| crystal | method | remark | result |
|---|---|---|---|
| amorphous Si88Zr12 oxynitride with 72% N | r2SCAN+rVV10 | a learned potential made the glass; this method failed its lab check; its conductivities tend to be low | Allen–Feldman thermal conductivity κ_AF at T = 100 K 0.419 W/(m K); Allen–Feldman thermal conductivity κ_AF at T = 150 K 0.658 W/(m K); Allen–Feldman thermal conductivity κ_AF at T = 200 K 0.845 W/(m K); Allen–Feldman thermal conductivity κ_AF at T = 250 K 0.987 W/(m K); Allen–Feldman thermal conductivity κ_AF at T = 400 K 1.24 W/(m K); Allen–Feldman thermal conductivity κ_AF at T = 500 K 1.34 W/(m K) |
| non-crystalline hafnium zirconium aluminum barium oxynitride (Hf0.53Zr0.26Al0.13Ba0.08O1.172N0.456) | r2SCAN+rVV10 | a learned potential made the glass; this method failed its lab check; its conductivities tend to be low | Allen–Feldman thermal conductivity κ_AF at T = 100 K 0.377 W/(m K); Allen–Feldman thermal conductivity κ_AF at T = 150 K 0.518 W/(m K); Allen–Feldman thermal conductivity κ_AF at T = 200 K 0.626 W/(m K); Allen–Feldman thermal conductivity κ_AF at T = 250 K 0.705 W/(m K); Allen–Feldman thermal conductivity κ_AF at T = 400 K 0.835 W/(m K); Allen–Feldman thermal conductivity κ_AF at T = 500 K 0.876 W/(m K) |
| amorphous C80B15Si5 at 2.049 g/cm³ | r2SCAN+rVV10 | a learned potential made the glass; this method failed its lab check; its conductivities tend to be low | Allen–Feldman thermal conductivity κ_AF at T = 100 K 0.441 W/(m K); Allen–Feldman thermal conductivity κ_AF at T = 150 K 0.774 W/(m K); Allen–Feldman thermal conductivity κ_AF at T = 200 K 1.09 W/(m K); Allen–Feldman thermal conductivity κ_AF at T = 250 K 1.36 W/(m K); Allen–Feldman thermal conductivity κ_AF at T = 400 K 1.93 W/(m K); Allen–Feldman thermal conductivity κ_AF at T = 500 K 2.15 W/(m K) |
| amorphous Si76N24 at 2.463 g/cm³ | r2SCAN+rVV10 | a learned potential made the glass; this method failed its lab check; its conductivities tend to be low | Allen–Feldman thermal conductivity κ_AF at T = 100 K 0.433 W/(m K); Allen–Feldman thermal conductivity κ_AF at T = 150 K 0.603 W/(m K); Allen–Feldman thermal conductivity κ_AF at T = 200 K 0.707 W/(m K); Allen–Feldman thermal conductivity κ_AF at T = 250 K 0.772 W/(m K); Allen–Feldman thermal conductivity κ_AF at T = 400 K 0.863 W/(m K); Allen–Feldman thermal conductivity κ_AF at T = 500 K 0.889 W/(m K) |
| non-crystalline zirconium hafnium aluminum oxynitride (Zr0.69Hf0.24Al0.07O0.786N0.786) | r2SCAN+rVV10 | a learned potential made the glass; this method failed its lab check; its conductivities tend to be low | Allen–Feldman thermal conductivity κ_AF at T = 600 K 1.05 W/(m K) |
| non-crystalline Se0.62Sb0.31Ge0.07 | r2SCAN+rVV10 | a learned potential made the glass; this method failed its lab check; its conductivities tend to be low | Allen–Feldman thermal conductivity κ_AF at T = 600 K 0.165 W/(m K) |
| non-crystalline Se0.61As0.23Te0.16 | r2SCAN+rVV10 | a learned potential made the glass; this method failed its lab check; its conductivities tend to be low | Allen–Feldman thermal conductivity κ_AF at T = 100 K 0.133 W/(m K); Allen–Feldman thermal conductivity κ_AF at T = 150 K 0.139 W/(m K); Allen–Feldman thermal conductivity κ_AF at T = 200 K 0.141 W/(m K); Allen–Feldman thermal conductivity κ_AF at T = 250 K 0.143 W/(m K); Allen–Feldman thermal conductivity κ_AF at T = 400 K 0.144 W/(m K); Allen–Feldman thermal conductivity κ_AF at T = 500 K 0.145 W/(m K) |
| non-crystalline Hf0.72Al0.28Ox | r2SCAN+rVV10 | a learned potential made the glass; this method failed its lab check; its conductivities tend to be low | Allen–Feldman thermal conductivity κ_AF at T = 600 K 1.04 W/(m K) |
| non-crystalline aluminum barium silicon strontium oxynitride (Al0.54Ba0.25Si0.16Sr0.05O1.187N0.162) | r2SCAN+rVV10 | a learned potential made the glass; this method failed its lab check; its conductivities tend to be low | Allen–Feldman thermal conductivity κ_AF at T = 100 K 0.343 W/(m K); Allen–Feldman thermal conductivity κ_AF at T = 150 K 0.480 W/(m K); Allen–Feldman thermal conductivity κ_AF at T = 200 K 0.576 W/(m K); Allen–Feldman thermal conductivity κ_AF at T = 250 K 0.646 W/(m K); Allen–Feldman thermal conductivity κ_AF at T = 400 K 0.761 W/(m K); Allen–Feldman thermal conductivity κ_AF at T = 500 K 0.799 W/(m K) |
| non-crystalline Zr0.48Al0.32Hf0.2Ox | r2SCAN+rVV10 | a learned potential made the glass; this method failed its lab check; its conductivities tend to be low | Allen–Feldman thermal conductivity κ_AF at T = 100 K 0.435 W/(m K); Allen–Feldman thermal conductivity κ_AF at T = 150 K 0.640 W/(m K); Allen–Feldman thermal conductivity κ_AF at T = 200 K 0.795 W/(m K); Allen–Feldman thermal conductivity κ_AF at T = 250 K 0.908 W/(m K); Allen–Feldman thermal conductivity κ_AF at T = 400 K 1.09 W/(m K); Allen–Feldman thermal conductivity κ_AF at T = 500 K 1.15 W/(m K) |
| non-crystalline Zr0.5Ti0.4Ba0.1Ox | r2SCAN+rVV10 | a learned potential made the glass; this method failed its lab check; its conductivities tend to be low | Allen–Feldman thermal conductivity κ_AF at T = 100 K 0.447 W/(m K); Allen–Feldman thermal conductivity κ_AF at T = 150 K 0.634 W/(m K); Allen–Feldman thermal conductivity κ_AF at T = 200 K 0.770 W/(m K); Allen–Feldman thermal conductivity κ_AF at T = 250 K 0.867 W/(m K); Allen–Feldman thermal conductivity κ_AF at T = 400 K 1.02 W/(m K); Allen–Feldman thermal conductivity κ_AF at T = 500 K 1.07 W/(m K) |
| non-crystalline Ge0.49Te0.33Se0.18 | r2SCAN+rVV10 | a learned potential made the glass; this method failed its lab check; its conductivities tend to be low | Allen–Feldman thermal conductivity κ_AF at T = 600 K 0.183 W/(m K) |